1. gaseous Si(SiMe3)F, name: fluoro(trimethylsilyl)silicon: ωB97M-V//ωB97X-D3(BJ) (remark: not checked against measurements) first adiabatic ionization energy 7.27 eV
2. gaseous Br, name: bromine atom: ωB97M-V//ωB97X-D3(BJ) (remark: not checked against measurements) first adiabatic ionization energy 11.71 eV
3. gaseous PtBr, name: platinum monobromide: PBE0-D3(BJ)//ωB97X-D3(BJ) (remark: not checked against measurements) first adiabatic ionization energy 9.24 eV
4. gaseous Rh(allyl)3, name: tris(allyl)rhodium: B2GP-PLYP-D3(BJ)//ωB97X-D3(BJ) (remark: not checked against measurements) first adiabatic ionization energy 6.99 eV, adiabatic electron affinity (rearranged anion) -0.25 eV, vertical photodetachment energy of the anion in its rearranged form 1.09 eV
5. gaseous ZnEt2, name: diethylzinc (DEZ): r²SCAN-D4//ωB97X-D3(BJ) (remark: not checked against measurements) first adiabatic ionization energy 7.81 eV
6. gaseous HfF4(OH2), name: aquatetrafluorohafnium: r²SCAN-D4//ωB97X-D3(BJ) (remark: not checked against measurements; DFT may falsely share the charge between the ion's pieces) adiabatic IE to a weakly bound cationic complex of fragments 11.76 eV
7. gaseous Mo(CO)2(CNMe), name: dicarbonyl(methyl isocyanide)molybdenum: ωB97M-V//ωB97X-D3(BJ) (remark: not checked against measurements; unsure, as CCSD(T) disagrees; a ground state's spin is unsure) first adiabatic ionization energy 6.58 eV
8. gaseous BHEt, name: ethylhydridoboron: ωB97M-V//ωB97X-D3(BJ) first adiabatic ionization energy 6.72 eV
9. gaseous FeOF2, name: difluorooxoiron: PBE0-D3(BJ)//ωB97X-D3(BJ) (remark: not checked against measurements; a ground state's spin is unsure) first adiabatic ionization energy 11.56 eV
10. gaseous TaCl4(NHtBu), name: (tert-butylamido)tetrachlorotantalum: B2GP-PLYP-D3(BJ)//ωB97X-D3(BJ) (remark: not checked against measurements; the ion is at best metastable) first adiabatic ionization energy 8.67 eV
11. gaseous ZrCl3(PMe3), name: trichloro(trimethylphosphine)zirconium: ωB97M-V//ωB97X-D3(BJ) (remark: not checked against measurements) first adiabatic ionization energy 5.96 eV
12. gaseous AlH(iPr), name: hydrido(isopropyl)aluminium: PBE0-D3(BJ)//ωB97X-D3(BJ) first adiabatic ionization energy 6.51 eV